Calculations on an inhibitor layer of CF3COOH (bound by CF3COOH + OH* → C2O2F3* + H2O) on a-SiO2 with a surface OH coverage of 4.1 per nm² (slab cell with a surface area of 1.45 nm²) with HSE06-D3(BJ)//r²SCAN+rVV10 (remark: r2SCAN+rVV10 missed its lab check on layers' densities and losses; one patch of a glass that a learned potential made; the slab has a lower form) yield a number of molecules per unit area at saturation (until sites run out or further molecules gain over 0.5 eV less than the first) of 3.4 molecules per nm². With optB88-vdW//r²SCAN+rVV10, we obtain for an inhibitor layer of benzaldehyde (bound by benzaldehyde + H* → C7H7O*) on NH2/NH-terminated amorphous Si3N4 (4.3 NH2/nm², 4.3 NH/nm²) (slab cell with a surface area of 1.16 nm²) (remark: r2SCAN+rVV10 missed its lab check on layers' densities and losses; one patch of a glass that a learned potential made; the slab has a lower form; this layer may not form) a number of molecules per unit area at saturation (until sites run out or further molecules gain over 0.5 eV less than the first) of 4.3 molecules per nm². Calculations on an inhibitor layer of pinacolborane (bound by HBpin → BC6H12O2* + ½ H2) on bare (110) face of tungsten (slab cell with a surface area of 1.48 nm²) with r²SCAN+rVV10 (remark: this method missed its lab check on layers' densities and losses; this form may be reached only by further steps) yield a number of molecules per unit area at saturation (until sites run out or further molecules gain over 1.9 eV less than the first) of 2.7 molecules per nm². Calculations on an inhibitor layer of N,N-dimethylaniline (bound by PhNMe2 → C8H10N* + ½ H2) on bare (110) face of molybdenum (slab cell with a surface area of 1.54 nm²) with r²SCAN+rVV10 (remark: this method missed its lab check on layers' densities and losses) yield a number of molecules per unit area at saturation (until sites run out or further molecules gain over 2.0 eV less than the first) of 2.0 molecules per nm². With r²SCAN+rVV10, we obtain for an inhibitor layer of benzenethiol (bound by PhSH → C6H5S* + ½ H2) on bare Cu(111) (1.48 nm² cell) (remark: this method missed its lab check on layers' densities and losses; the full layer is bonded otherwise than a lone molecule) a number of molecules per unit area at saturation (until sites run out or further molecules gain over 1.2 eV less than the first) of 5.4 molecules per nm². With HSE06-D3(BJ)//r²SCAN+rVV10, we obtain for an inhibitor layer of 1,2-ethanedithiol (bound by ethanedithiol + OH* → C2H5S2* + H2O) on a-HfO2 with a surface OH coverage of 6.7 per nm² (slab cell with a surface area of 1.19 nm²) (remark: r2SCAN+rVV10 missed its lab check on layers' densities and losses; one patch of a glass that a learned potential made; the full layer is unfavourable at 200 °C and 100 Pa) a number of molecules per unit area at saturation (until sites run out or further molecules gain over 0.7 eV less than the first) of 3.3 molecules per nm². With RPBE//r²SCAN+rVV10, we obtain for an inhibitor layer of butyltrihydroxysilane (bound by Si(nBu)(OH)3 → SiC4H11O3* + ½ H2) on bare (0001) face of ruthenium (slab cell with a surface area of 1.57 nm²) (remark: r2SCAN+rVV10 missed its lab check on layers' densities and losses) a number of molecules per unit area at saturation (until sites run out or further molecules gain over 1.3 eV less than the first) of 4.4 molecules per nm². With ωB97M-V//r²SCAN+rVV10, we obtain for an inhibitor layer of acetic acid (bound by AcOH + OH* → C2H3O2* + H2O) on hydroxylated m-ZrO2(-111), bridging OH coverage 4.5 nm⁻² (slab cell with a surface area of 1.33 nm²) (remark: r2SCAN+rVV10 missed its lab check on layers' densities and losses) a number of molecules per unit area at saturation (until sites run out or further molecules gain over 1.0 eV less than the first) of 4.5 molecules per nm². Calculations on an inhibitor layer of butanethiol (bound by BuSH + NH2* → C4H9S* + NH3) on amorphous Si2N2O with 1.7 NH2, 3.4 OH and 3.4 NH per nm² (1.18 nm² cell) with ωB97M-V//r²SCAN+rVV10 (remark: r2SCAN+rVV10 missed its lab check on layers' densities and losses; another form might fill its gaps; one patch of a glass that a learned potential made; the slab has a lower form; this layer may not form) yield a number of molecules per unit area at saturation (until sites run out or further molecules gain over 0.6 eV less than the first) of 1.7 molecules per nm². With rev-vdW-DF2//r²SCAN+rVV10, we obtain for an inhibitor layer of chlorotrimethylsilane (bound by SiMe3Cl → SiC3H9* + Cl*) on clean (100) surface of TiN (slab cell with a surface area of 1.78 nm²) (remark: r2SCAN+rVV10 missed its lab check on layers' densities and losses; its electronic state is in doubt) a number of molecules per unit area at saturation (until sites run out or further molecules gain over 0.5 eV less than the first) of 2.2 molecules per nm². Calculations on an inhibitor layer of butyl(dimethylamino)dimethylsilane (bound by SiMe2(nBu)(NMe2) + H* → SiC6H15* + C2H7N) on a-Al2O3 with a surface OH coverage of 7.2 per nm² (slab cell with a surface area of 1.11 nm²) with optB88-vdW//r²SCAN+rVV10 (remark: r2SCAN+rVV10 missed its lab check on layers' densities and losses; one patch of a glass that a learned potential made; the slab has a lower form) yield a number of molecules per unit area at saturation (until sites run out or further molecules gain over 0.5 eV less than the first) of 2.7 molecules per nm². Calculations on an inhibitor layer of bis(dimethylamino)dimethylsilane (bound by SiMe2(NMe2)2 + H* → SiC4H12N* + C2H7N) on a-TiO2 with a surface OH coverage of 4.1 per nm² (slab cell with a surface area of 1.46 nm²) with r²SCAN+rVV10 (remark: this method missed its lab check on layers' densities and losses; one patch of a glass that a learned potential made) yield a number of molecules per unit area at saturation (until sites run out or further molecules gain over 0.6 eV less than the first) of 2.0 molecules per nm².